Computed values

ML SnO supported on Co(0001) by r2SCAN+rVV10 => rigid work of separation 1.55 J/m², vertical separation dz at the interface 2.33 angstrom, work function Φ of the contact 5.01 eV, vacuum level shift on adding the 2D layer -1.23 eV
Mo₉Ni₇P₆ in P1̄, #2 by DFT (r2SCAN) => density ρ 8.78 g cm⁻³, formation energy ΔEcp relative to the most competing phases 19 meV per atom, cohesive energy (E_coh) 5.17 eV per atom, electronic density of states at the Fermi level N(EF) 0.65 per eV per atom
Ca₃AsN(100) (Pnma)/GaAs(110) (F4̄3m) by r2SCAN+rVV10 with HSE06 band edges => hole barrier from Ca₃AsN into GaAs -0.646 eV, electron barrier from GaAs into Ca₃AsN -0.321 eV
Ibam Na3AgO2(011) on C2/c LaNbO4(110) by r2SCAN+rVV10 with HSE06 band edges => hole barrier from Na₃AgO₂ into LaNbO₄ 1.80 eV, electron barrier from LaNbO₄ into Na₃AgO₂ -1.17 eV
In2Se3-tet on ZrS3 by r2SCAN+rVV10 with HSE06 band edges (remark: this method failed a lab check: barrier for holes) => hole barrier from ZrS₃ into In₂Se₃-tet -1.12 eV
1L-CF/1L-WSSe by r2SCAN+rVV10 => interface binding energy 15.6 meV Å⁻², interfacial distance 3.14 angstrom
film of Al(111) (Fm3̄m) on TiO₂(110) (P4₂/mnm), lattice match 3 by r2SCAN+rVV10 => shortest film–substrate distance 1.81 angstrom, interfacial dipole -0.954 eV
1L-In2Se3-tet/1L-HfNBr by r2SCAN+rVV10 with HSE06 band edges => electron barrier from HfNBr into In₂Se₃-tet 0.0371 eV
AlInAs₂(112) (P4̄m2) [zincblende (110)]/AlInN₂(100) (Pmc2₁) [wurtzite (11-20)] by r2SCAN+rVV10 with HSE06 band edges => hole barrier from AlInAs₂ into AlInN₂ 1.09 eV, electron barrier from AlInN₂ into AlInAs₂ -0.0234 eV
Zn₀.₈₇₅Mg₀.₁₂₅O/ZnO (substrate: ZnO(101̄0)) by HSE06 + SOC => electron barrier from Zn0.875Mg0.125O into ZnO -0.157 eV, theoretical energy gap of Zn0.875Mg0.125O 2.73 eV, theoretical energy gap of ZnO 2.47 eV
GaP₀.₆₂₅As₀.₃₇₅/Ga₀.₈₁₂₅In₀.₁₈₇₅As (substrate: GaAs(001)) by HSE06 + SOC => electron barrier from GaP0.625As0.375 into Ga0.8125In0.1875As -0.407 eV, hole barrier from GaP0.625As0.375 into Ga0.8125In0.1875As -0.240 eV, theoretical energy gap of GaP0.625As0.375 1.68 eV, theoretical energy gap of Ga0.8125In0.1875As 1.03 eV
film of Sb(0001) (R3̄m) on LaTaO₄(001) (P2₁/c) by r2SCAN+rVV10 with HSE06 band edges (remark: this method failed a lab check: a barrier's change between two metals on one substrate) => n-type SBH 2.14 eV, p-type SBH 2.86 eV
Pm-3m YMg(100) on Pm-3m BaSnO3(100) by r2SCAN+rVV10 (remark: this method failed a lab check: work of separation) => separation work 4.81 J/m²
Cu(001) on TaN(10−11) (ε-TaN structure) by r2SCAN+rVV10 => ideal work of separation (W_sep) 2.75 J/m², work of adhesion Wad (at most 2γ_metal) 2.75 J/m², contact angle 68.9 °, film–substrate separation 1.60 angstrom
film of AgBr(111) (Fm3̄m) on InSe(0001) (R3m) by r2SCAN+rVV10 => separation work 0.338 J/m², shortest film–substrate distance 2.64 angstrom, interfacial dipole 1.53 eV
film of Zr(101̄0) (P6₃/mmc) on LaBO₃(101) (Pnma) by r2SCAN+rVV10 (remark: this method failed a lab check: work of separation) => separation work 1.59 J/m²
BaCu₄S₃(010) (Cmcm)/InSe(0001) (R3m) by r2SCAN+rVV10 with HSE06 band edges => hole barrier from BaCu₄S₃ into InSe 1.05 eV, electron barrier from InSe into BaCu₄S₃ 0.793 eV
1L-PbO/1L-MgAl₂Se₄ by r2SCAN+rVV10 with HSE06 band edges (remark: this method failed a lab check: barrier for holes) => hole barrier from MgAl₂Se₄ into PbO -0.0342 eV
film of Ni₃Si(110) (Pm3̄m) on KZnF₃(110) (Pm3̄m) by r2SCAN+rVV10 => shortest film–substrate distance 1.89 angstrom, interfacial dipole -0.479 eV
BN(0001) (P6₃/mmc)/Ag₃AsS₃(112̄0) (R3c) by r2SCAN+rVV10 with HSE06 band edges => hole barrier from BN into Ag₃AsS₃ -1.61 eV, electron barrier from Ag₃AsS₃ into BN 2.13 eV
PtZr on top of a-ZrO₂ by DFT (r2SCAN) (remark: a learned potential made the glass) => workfunction of the detached gate metal 3.52 eV, unrelaxed work of adhesion 3.23 J/m²
P63/m Si3N4(11-20) on Fm-3m PbS(110), fit 3 by r2SCAN+rVV10 => separation work 1.39 J/m², shortest film–substrate distance 1.77 angstrom, interfacial dipole 2.20 eV
film of SrSn₂As₂(0001) (R3̄m) on WSe₂(0001) (P6₃/mmc) by r2SCAN+rVV10 => shortest film–substrate distance 3.55 angstrom, interfacial dipole -0.0667 eV
P6422 TaSi2(0001) on P6/mmm YSi2(11-20) by r2SCAN+rVV10 => separation work 2.53 J/m², shortest film–substrate distance 2.58 angstrom, work function difference (TaSi₂ minus YSi₂) 0.379 eV